Calculated properties

Q: What does LAK give for a neutral Al interstitial in HfRh2Al5 (I4/mmm, #139) (vs. pure elements, 40 atoms/cell) (remark: doubtful: it includes the strain energy of another functional's geometry)?
A: The formation energy is 1.41 eV.

Task: estimate the rev-vdW-DF2 result for a neutral S monovacancy (site 2 of 3) in WMo3S3Te5 (Pm, #6) (vs. pure elements, 24 atoms/cell) (remark: doubtful: it includes the strain energy of another functional's geometry).
Answer: formation energy 3.64 eV

Task: estimate the r2SCAN meta-GGA result for a neutral Se interstitial in ZrReSe4 (P-1, #2) (vs. pure elements, 36 atoms/cell) (remark: doubtful: it includes the strain energy of another functional's geometry).
Answer: formation energy 1.84 eV

Task: estimate the HSE06 hybrid DFT result for a neutral O interstitial in LaPd2O4 (I41/a, #88) (vs. pure elements, 28 atoms/cell) (remark: doubtful: it includes the strain energy of another functional's geometry).
Answer: formation energy 1.77 eV

Task: estimate the HSE06+D3(BJ) result for a neutral Sn interstitial in Sn2GeS3Se3 (P3m1) (36-atom cell, from the pure elements) (remark: doubtful: it includes the strain energy of another functional's geometry).
Answer: formation energy -0.23 eV

Task: estimate the DFT (PBEsol) result for a neutral Co-on-Al antisite in Ta4CoAl (P4/mcc) (24-atom cell, from the pure elements).
Answer: formation energy 0.02 eV

Task: estimate the HSE06 hybrid DFT result for a neutral H interstitial defect in Ag2SnSb (P21/m, #11) (vs. pure elements, 32 atoms/cell) (remark: doubtful: it includes the strain energy of another functional's geometry).
Answer: formation energy 0.82 eV

Task: estimate the DFT-LDA result for a neutral Ge monovacancy (12-fold site) in Sc10Ge4N3 (I4/mmm, #139) (vs. pure elements, 34 atoms/cell) (remark: doubtful: it includes the strain energy of another functional's geometry).
Answer: formation energy 4.01 eV

Task: estimate the DFT (PBEsol) result for a neutral Se monovacancy (next to 3 Ga and 3 In) in In4GaTe3Se2 (Cm, #8) (vs. pure elements, 30 atoms/cell).
Answer: formation energy 1.41 eV

Q: What does r²SCAN+D3(BJ) give for a neutral S monovacancy (site 4 of 5) in Hf2Ti2S5Se3 (Pm, #6) (vs. pure elements, 24 atoms/cell)?
A: The formation energy is 4.06 eV.

Q: What does HSE06 hybrid DFT give for a neutral O interstitial in Mg7ZnO8 (Cm, #8) (vs. pure elements, 32 atoms/cell)?
A: The formation energy is 1.58 eV.

Q: What does r²SCAN+rVV10 give for a neutral Sc antisite on the Y site (site 3 of 3) in Y3Sc2GaN6 (Cm, #8) (vs. pure elements, 36 atoms/cell)?
A: The formation energy is -0.33 eV.